First-principles data

Within ωB97X-D3(BJ), the gas-phase activation of GeH4 by Ru(tmm)(CO)2 leading to the oxidative addition product RuH(GeH3)(tmm)(CO)2 (tmm: trimethylenemethane) (remark: a species has a lower, rearranged form; the bond is only partly broken in the product) is found to have a Hirshfeld charge on Ru in the product of 0.27 e.